DFT results

CrFe2Rh (No. 139) | r2SCAN (remark: doubtful) | polycrystalline longitudinal sound velocity: 5.554 km/s | polycrystalline transverse sound velocity: 2.965 km/s | ΘD (elastic): 419.7 K
ordered Ca3Al0.5Ga0.5O (No. 225) | PET-OMat-S (machine-learned potential) | polycrystalline longitudinal sound velocity: 5.940 km/s | polycrystalline transverse sound velocity: 3.534 km/s | ΘD (elastic): 412.6 K
KVN2 (No. 227) | PET-MAD-S 1.6 (machine-learned potential) | polycrystalline longitudinal sound velocity: 7.451 km/s | polycrystalline transverse sound velocity: 3.537 km/s | ΘD (elastic): 458.4 K
pseudocubic Si3P4 (P-43m) | PET-OMat-S (machine-learned potential) | polycrystalline longitudinal sound velocity: 7.475 km/s | polycrystalline transverse sound velocity: 4.650 km/s | ΘD (elastic): 573.8 K